We ran PET-OMAD-S (machine-learned potential) on YSc4N5 (R-3m) and found that its bulk modulus B is 195 GPa. We ran PET-MAD-S 1.6 (machine-learned potential) on TiMoSe4 (Imma) and found that its bulk modulus B is 59 GPa. We ran MACE-MPA-0 (machine-learned potential) on Al₇GaAg₄ (R3m) and found that its bulk modulus B is 71 GPa. When Hf₃Sr₂BaO₉ (P4/mmm) is calculated with MACE-MPA-0+D3(BJ) (machine-learned potential), the bulk modulus B is 168 GPa. When wurtzite zinc oxide is calculated with LDA, the bulk modulus B is 158 GPa. In the lab, it shows a bulk modulus of 143.5 GPa (hexagonal, single crystal, 293 K, Reuss value from single-crystal elastic constants). When AlY₆N₇ (C2/m) is calculated with PBE, the bulk modulus B is 158 GPa. When SnPt (Pm3̄m) (in the unit cell of CoSn) is calculated with r2SCAN, the bulk modulus B is 352 GPa. When Cd₆S₅Se (P3̄m1) is calculated with MACE-MPA-0 (machine-learned potential), the bulk modulus B is 68 GPa. When Zr₄Se₃S (Pm3̄m) is calculated with PBE, the bulk modulus B is 114 GPa. When BN (P-6m2) is calculated with r2SCAN+rVV10, the bulk modulus B is 146 GPa. In experiments on BN (zincblende, F-43m), the bulk modulus is 382 GPa (angle-dispersive XRD). We ran GFN1-xTB (tight binding) on In5YN6 (P31m) and found that its bulk modulus B is 60 GPa. We ran PET-OMat-S (machine-learned potential) on Ni₆TaGe₃Si₃ (P6̄m2) and found that its bulk modulus B is 164 GPa. When zircon-type BTaO₄ is calculated with r2SCAN, the bulk modulus B is 299 GPa. We ran PBEsol on LiSbTe₂ (R3̄m) and found that its bulk modulus B is 35 GPa. We ran PET-MAD-S 1.6 (machine-learned potential) on Mg₆As₃P (R3̄m) and found that its bulk modulus B is 55 GPa. We ran PBE on AlIn₂N₃ (P3̄m1) and found that its bulk modulus B is 184 GPa. We ran LDA on BaTiO3 (Pm-3m) (on the lattice of BaSnO3) and found that its bulk modulus B is 113 GPa. Experimentally, unstrained BaTiO3 (cubic perovskite, Pm-3m) has a bulk modulus of 200 GPa. We ran PBE on CoRu₂W (P4/mmm) and found that its bulk modulus B is 299 GPa. We ran PBE on hexagonal tungsten disilicide (P6₂22) and found that its bulk modulus B is 221 GPa. As measured, WSi2 (I4/mmm) has a bulk modulus of 222 GPa. When Al₂GaInSb₄ (Pmm2) is calculated with PET-OMAD-S (machine-learned potential), the bulk modulus B is 48 GPa. When cubic PbTiO3 (Pm-3m) is calculated with PBE, the bulk modulus B is 173 GPa. Experimentally, PbTiO3 (tetragonal perovskite, P4mm) has a bulk modulus of 88 GPa (single crystal, Brillouin light scattering). We ran PBE on TiCaO₂S (P3m1) and found that its bulk modulus B is 112 GPa. When Ni₂PtGeSi₂ (Pm) is calculated with PET-OMat-S (machine-learned potential), the bulk modulus B is 155 GPa. When ZrTiNbN3 (P3m1) is calculated with PET-OMat-S (machine-learned potential), the bulk modulus B is 265 GPa.